Computed values

We ran HSE03 on the (100) surface of Hg3STe2 [Cmc21] (13.4 Å film) and found that its computed band gap Eg is 1.0 eV.
When I_Te in RuZr6Te2 [No. 157] (1 of 6 replaced) is calculated with DFT (PBEsol), the electronic DOS in a window of about ±0.4 eV centered on the Fermi energy is 0.806 states/eV per atom.
We ran HSEsol on a sheet of TiHf4SSe9 [No. 8] (1-layer) and found that its ionization energy is 6.0 eV.
When Ca2Ge3O8(110) [No. 12] (5.1 Å slab) is calculated with DFT (PBEsol), the E_vac − E_CBM is 4.0 eV.